First-principles data

| Crystal | Symmetry | System | Theory | Result |
|---|---|---|---|---|
| trigonal In2Ga2PSb3 | P3m1, trigonal | -0.8% axial strain in the [0001] direction | DFT-HSE06 | calculated E_gap 0.00 eV |
| tetragonal BaCdCu2Zn | I-4m2, tetragonal | - | r2SCAN+SOC | average DOS within approximately ±0.2 eV of the Fermi level 0.472 states/eV per atom |